DFT results

ordinary Hf–O bond in the vicinity of the interface of amorphous HfO₂ on amorphous SiO₂, 0.9 Å into the amorphous HfO2 from interface 2, total charge 0, reaction: Hf-O + H2 → Hf-H + H-O; DFT-HSE06 (remark: one path at one site in one model; the bonds that change differ from those named; not checked against measurements); energy of the initial state relative to the neutral site alone and H2 in the gas 0.54 eV; energy of the transition state relative to the neutral site alone and H2 in the gas 1.85 eV; energy of the final state relative to the neutral site alone and H2 in the gas 1.27 eV